amorphous gallium-zinc oxide (1:1 Ga:Zn), O atom (bonded to 1 Ga and 2 Zn; 2.98 Å from the defect) at interstitial H (charge -1; as H on metal; nearest metals Zn at 1.7 Å, Zn at 1.7 Å, Zn at 2.8 Å, Zn at 3.1 Å and Ga at 3.2 Å) by DFT-r2SCAN (remark: such values missed their lab check; a learned potential made the glass; usually not the lowest form at this charge; the sign means little, as η is near 1) -> oxygen-17 quadrupolar coupling C_Q 4.42 MHz, EFG asymmetry parameter η 0.97
amorphous In-Ga-Zn oxide (In:Ga:Zn = 1:4:1), O atom (bonded to 2 In and 1 Ga; 2.69 Å from the defect) at interstitial H (charge -1; as H on metal; nearest metals In at 1.8 Å, In at 3.0 Å, Ga at 3.1 Å, Ga at 3.2 Å and Ga at 3.2 Å) by DFT-r2SCAN (remark: such values missed their lab check; a learned potential made the glass; usually not the lowest form at this charge; includes a lasting rearrangement of the glass) -> oxygen-17 quadrupolar coupling C_Q 5.21 MHz, EFG asymmetry parameter η 0.46
amorphous InGaZnO₄ (a-InGaZnO₄), O atom (bonded to 1 In and 2 Zn; 3.32 Å from the defect) at an O vacancy (charge +2; the missing O was bonded to 4 Zn; nearest metals Zn at 2.3 Å, Zn at 2.4 Å, Zn at 2.4 Å, Zn at 3.3 Å and Zn at 3.4 Å) by LAK on r2SCAN geometries (remark: such values missed their lab check; a learned potential made the glass; the sign means little, as η is near 1) -> oxygen-17 quadrupolar coupling C_Q 3.78 MHz
amorphous In-Ga oxide (In:Ga = 1:5), O atom (bonded to 3 Ga; 3.26 Å from the defect) at an O vacancy (charge +2; the missing O was bonded to 3 Ga; nearest metals Ga at 1.8 Å, Ga at 2.3 Å, Ga at 2.4 Å, Ga at 2.5 Å and In at 3.5 Å) by LAK on r2SCAN geometries (remark: such values missed their lab check; a learned potential made the glass) -> oxygen-17 quadrupolar coupling C_Q 4.64 MHz
amorphous indium-gallium oxide (2:1 In:Ga), O atom (bonded to 3 In and 1 Ga; 2.82 Å from the defect) at an O vacancy (charge +2; the missing O was bonded to 1 In and 2 Ga; nearest metals Ga at 2.6 Å, In at 2.7 Å, In at 2.9 Å, Ga at 2.9 Å and Ga at 3.5 Å) by DFT-r2SCAN (remark: such values missed their lab check; a learned potential made the glass; includes a lasting rearrangement of the glass) -> oxygen-17 quadrupolar coupling C_Q 3.55 MHz, EFG asymmetry parameter η 0.60
amorphous indium-gallium oxide (1:2 In:Ga), O atom (bonded to 1 In and 2 Ga; to 2 In and 2 Ga without the defect; 2.89 Å from the defect) at an O vacancy (charge 0; the missing O was bonded to 1 In and 2 Ga; nearest metals Ga at 1.7 Å, In at 1.8 Å, Ga at 2.4 Å, Ga at 3.4 Å and Ga at 3.4 Å) by HSE06 on r2SCAN geometries (remark: such values missed their lab check; a learned potential made the glass; it may ionize in a larger cell) -> oxygen-17 quadrupolar coupling C_Q -3.27 MHz
amorphous mixed oxide of indium, gallium and zinc in the atomic proportions 1:3:6, O atom (bonded to 2 In and 2 Zn; 3.59 Å from the defect) at interstitial H (charge -1; as H on metal; nearest metals Zn at 1.6 Å, In at 2.2 Å, Zn at 2.6 Å, Ga at 2.7 Å and Ga at 3.1 Å) by DFT-r2SCAN (remark: such values missed their lab check; a learned potential made the glass; usually not the lowest form at this charge; includes a lasting rearrangement of the glass) -> oxygen-17 quadrupolar coupling C_Q -3.27 MHz, EFG asymmetry parameter η 0.32
amorphous mixed oxide of indium, gallium and zinc in the atomic proportions 2:3:1, O atom (bonded to 2 In, 1 Ga and 1 Zn; 3.67 Å from the defect) at interstitial H (charge +1; as a hydroxyl; nearest metals Ga at 2.4 Å, Ga at 2.6 Å, In at 2.7 Å, Ga at 2.8 Å and Ga at 3.0 Å) by HSE06 on r2SCAN geometries (remark: such values missed their lab check; a learned potential made the glass) -> oxygen-17 quadrupolar coupling C_Q -2.30 MHz
amorphous gallium-zinc oxide (5:1 Ga:Zn), O atom (bonded to 2 Ga and 1 Zn; 2.76 Å from the defect) at an O vacancy (charge +2; the missing O was bonded to 3 Ga and 1 Zn; nearest metals Zn at 2.3 Å, Ga at 2.4 Å, Ga at 2.5 Å, Ga at 2.6 Å and Ga at 3.2 Å) by HSE06 on r2SCAN geometries (remark: such values missed their lab check; a learned potential made the glass; includes a lasting rearrangement of the glass) -> oxygen-17 quadrupolar coupling C_Q 6.04 MHz
amorphous mixed oxide of indium, gallium and zinc in the atomic proportions 3:2:1, O atom (bonded to 3 In and 1 Ga; 2.68 Å from the defect) at an O vacancy holding one H (charge -1; as H on metal; the missing O was bonded to 3 In; nearest metals In at 1.9 Å, In at 2.0 Å, In at 2.4 Å, In at 3.0 Å and Ga at 3.5 Å) by LAK on r2SCAN geometries (remark: such values missed their lab check; a learned potential made the glass; metals trap two of the electrons, and in HSE06 such forms are almost never as stable as charge +1; the sign means little, as η is near 1) -> oxygen-17 quadrupolar coupling C_Q -1.82 MHz
amorphous indium-zinc oxide (2:1 In:Zn), O atom (bonded to 2 In and 2 Zn; 3.02 Å from the defect) at two interstitial H from a split H2 (charge 0; as one H on metal and a hydroxyl; the metals nearest to either H are Zn at 1.6 Å, Zn at 2.4 Å, In at 2.5 Å, Zn at 2.6 Å and In at 2.7 Å) by LAK on r2SCAN geometries (remark: such values missed their lab check; a learned potential made the glass) -> oxygen-17 quadrupolar coupling C_Q -2.01 MHz
amorphous indium-zinc oxide (1:2 In:Zn), O atom (bonded to 1 In and 3 Zn; 3.60 Å from the defect) at interstitial H (charge -1; as a hydroxyl; nearest metals Zn at 2.2 Å, Zn at 2.4 Å, Zn at 2.5 Å, In at 2.7 Å and In at 2.7 Å) by HSE06 on r2SCAN geometries (remark: such values missed their lab check; a learned potential made the glass; metals trap two of the electrons, and in HSE06 such forms are almost never as stable as charge +1; includes a lasting rearrangement of the glass) -> oxygen-17 quadrupolar coupling C_Q -1.75 MHz
amorphous Ga-Zn oxide (Ga:Zn = 2:1), O atom (bonded to 2 Ga and 1 Zn; 3.49 Å from the defect) at interstitial H (charge +1; as a hydroxyl; nearest metals Zn at 2.4 Å, Zn at 2.5 Å, Ga at 2.6 Å, Zn at 2.7 Å and Ga at 3.0 Å) by HSE06 on r2SCAN geometries (remark: such values missed their lab check; a learned potential made the glass; includes a lasting rearrangement of the glass) -> oxygen-17 quadrupolar coupling C_Q 5.74 MHz
amorphous In-Ga-Zn oxide (In:Ga:Zn = 4:1:1), O atom (bonded to 3 In and 1 Zn; 2.86 Å from the defect) at an O vacancy with one H 3.5 Å away (charge -1; as H on metal; the missing O was bonded to 2 In and 1 Ga; the metals nearest to the vacant site are In at 1.7 Å, In at 1.8 Å, In at 2.1 Å, In at 3.0 Å and In at 3.6 Å) by DFT-r2SCAN (remark: such values missed their lab check; a learned potential made the glass; it may ionize in a larger cell; metals trap two of the electrons, and in HSE06 such forms are almost never as stable as charge +1) -> oxygen-17 quadrupolar coupling C_Q 3.00 MHz, EFG asymmetry parameter η 0.30
amorphous indium-zinc oxide (1:5 In:Zn), O atom (bonded to 2 In and 1 Zn at 1.95 to 2.06 Å), defect-free, melt-quenched sample 3 by r2SCAN with semicore states (remark: such values missed their lab check; a learned potential made the glass) -> oxygen-17 quadrupolar coupling C_Q 5.36 MHz
amorphous indium-zinc oxide (5:1 In:Zn), O atom (bonded to 3 In and 1 Zn; to 3 In without the defect; 3.10 Å from the defect) at an O vacancy holding one H (charge -1; as H on metal; the missing O was bonded to 4 In; nearest metals In at 2.0 Å, In at 2.2 Å, In at 2.3 Å, In at 2.4 Å and Zn at 3.3 Å) by DFT-r2SCAN (remark: such values missed their lab check; a learned potential made the glass; it may ionize in a larger cell; metals trap two of the electrons, and in HSE06 such forms are almost never as stable as charge +1) -> oxygen-17 quadrupolar coupling C_Q -0.89 MHz, EFG asymmetry parameter η 0.49